DFT results

Within transition-state theory on rev-vdW-DF2//r2SCAN+rVV10 (no better than guessing on published processes), the initial uptake of HfCl4 after the inhibitor ethanol (100 Pa; a layer with a one-molecule gap in each cell wherever it stays) on bare Co(0001) vs. a-SiO2 (4.1 OH/nm²) (partial pressure of the precursor: 10 Pa) (remark: this method missed its lab check on sticking probabilities; first steps on ideal surfaces, not a film's selectivity; one patch of a glass that a learned potential made; the limits are for a further step that takes 1 s or no time; the slab has a lower form; this approach missed its lab check on selectivity; uptake on Co(0001) is rough) is found to have a lower limit of log10 of the uptake-rate ratio Co(0001)/SiO2 at 150 °C of -6.9, a lower limit of log10 of the uptake-rate ratio Co(0001)/SiO2 at 350 °C of -5.6, an upper limit of the common logarithm of the uptake rate on Co(0001) divided by that on SiO2, 150 °C of -5.8 and an upper limit of the common logarithm of the uptake rate on Co(0001) divided by that on SiO2, 350 °C of -3.9.